crystal & symmetry & case & functional & result & experiment \\
\hline
CoNi$_4$Pd & P3m1 & +2.4% [11$\bar{2}$0] uniaxial strain & r2SCAN & lowest optical phonon at the zone centre (negative if imaginary) 61.40 cm⁻¹ & - \\
N$_2$ScTi & R$\bar{3}$m & - & PET-MAD-S 1.6 (machine-learned potential) & shear modulus (Hill average) 170.2 GPa; Young's modulus (Hill average) 410.2 GPa; elastic constant C11 451.4 GPa; elastic constant C12 114.4 GPa; elastic constant C13 127.3 GPa; elastic constant C33 445.5 GPa & - \\
Sb4BNAs4 & I-4 & - & AM05 & density of states within about 0.2 eV of the Fermi level 0.060 states/eV per atom & - \\
BiS$_2$Tl & R3m & - & HSE06 & computed band gap 1.13 eV & BiS2Tl (R-3m): band gap 0.4 eV \\